| compound | symmetry | theory | result |
|---|---|---|---|
| VPdF₆ | P1̄ | r2SCAN+U | electron effective mass at 43° from the c axis 2.1 m_0; me* (⊥ bc) 11 m_0; effective mass of electrons at an angle of 43° to the crystallographic b axis 16 m_0 |
| Mn₂CaBaCl₈ | P3̄ | r2SCAN+U+rVV10 | electron eff. mass (ab plane) 1.4 m_0 |
| KBiCu2Cl6 | R-3 | r2SCAN+rVV10 | electron eff. mass (ab plane) 0.63 m_0; electron effective mass along [001] 3.7 m_0 |
| LiInI₄O₁₂ | P1̄ | r2SCAN+rVV10 | me* (11° from [11̄0]) 0.99 m_0; me* (17° from [101]) 1.5 m_0; me* (29° from [111̄]) 1.6 m_0 |
| Cu₈Sr₁₆O₂₃ | P1̄ | DFT-r2SCAN | me* (24° from [111]) 9.9 m_0; me* (15° from [11̄1̄]) 23 m_0 |
| KNaMn2F6 | Cm | r2SCAN+U | electron effective mass at 18° from the c axis 0.55 m_0; effective mass of electrons in the plane perpendicular to that direction 0.54 m_0 |
| magnesite (MgCO3) | R-3c | DFT-r2SCAN | electron eff. mass (ab plane) 1.3 m_0; electron effective mass along [001] 1.4 m_0 |
| KZn4(PO4)3 | Pccn | DFT-r2SCAN | electron effective mass along [001] 0.48 m_0; electron mass parallel to the a-axis 0.50 m_0; electron mass parallel to the b-axis 0.52 m_0 |
| NaPbErCl6 | P-31c | r2SCAN+rVV10 | electron eff. mass (ab plane) 1.7 m_0; electron effective mass along [001] 0.92 m_0 |
| IrIn₂BiO₈ | Cmmm | DFT-r2SCAN | electron mass parallel to the a-axis 3.2 m_0; electron mass parallel to the b-axis 4.5 m_0; electron effective mass along [001] 9.8 m_0 |
| beta′-molybdenum trioxide | P2₁/c | DFT-r2SCAN | electron mass parallel to the a-axis 0.37 m_0; electron mass parallel to the b-axis 0.61 m_0; effective electron mass along c* 11 m_0 |
| NaLiMoBr6 | P-31c | r2SCAN+U+rVV10 | electron eff. mass (ab plane) 1.1 m_0; electron effective mass along [001] 0.74 m_0 |
| Tl₂LiCsCl₈ | R32 | r2SCAN+rVV10 | electron eff. mass (ab plane) 0.67 m_0; electron effective mass along [001] 1.1 m_0 |
| monoclinic Na₄P₄O₁₂·4H₂O | - | DFT-r2SCAN | me* (9° from [101]) 0.57 m_0; effective mass of electrons in the plane perpendicular to that direction 0.54 m_0 |
| C₂H₄LiO₅P | P2₁/c | r2SCAN+rVV10 | effective mass mn* for electrons 8° away from the a axis 3.5 m_0; electron mass parallel to the b-axis 9.6 m_0; conduction-band effective mass at 8° from the normal to the (001) plane 27 m_0 |
| Sr2NBr | R-3m | DFT-r2SCAN | electron eff. mass (ab plane) 0.54 m_0; electron effective mass along [001] 0.58 m_0 |
| VZnP₂O₇ | P1̄ | r2SCAN+U | effective mass of electrons at an angle of 18° to the crystallographic b axis 0.49 m_0; me* (10° from [11̄1]) 0.50 m_0; me* (10° from [101̄]) 0.66 m_0 |
| Na2PbF6 | P-31m | DFT-r2SCAN | electron eff. mass (ab plane) 0.93 m_0; electron effective mass along [001] 0.88 m_0 |
| Ce₂Br₅Cl | Pm | r2SCAN+U | electron mass parallel to the b-axis 30 m_0 |
| Y₂O₂Se (yttrium oxyselenide) | P6₃/mmc | DFT-r2SCAN | electron eff. mass (ab plane) 0.59 m_0; electron effective mass along [001] 0.83 m_0 |
| C₁₆H₁₃N₃O₄S₂ | P1̄ | r2SCAN+rVV10 | me* (7° from [011]) 20 m_0; effective mass of electrons at an angle of 24° to the crystallographic b axis 27 m_0 |
| Np₂MnCs₂Se₆ | C2/m | r2SCAN+rVV10 | electron mass parallel to the a-axis 19 m_0; electron mass parallel to the b-axis 26 m_0 |
| PrLa₂K₃S₆ | C2/m | r2SCAN+rVV10 | electron mass parallel to the b-axis 0.58 m_0; conduction-band effective mass at 11° from the normal to the (001) plane 0.65 m_0; effective mass mn* for electrons 11° away from the a axis 0.74 m_0 |
| C₁₃H₁₆N₄O₅ | Cc | r2SCAN+rVV10 | me* (8° from [101]) 22 m_0; me* (8° from [101̄]) 33 m_0 |